DFT results

Crystal; Space group; Functional; Cell volume per atom [Å3/atom]
Ni5Pt3Sn8; C2/m, no. 12; DFT-PBEsol; 18
Cd2HgZn3Te6; P31m, no. 157; DFT-PBEsol; 31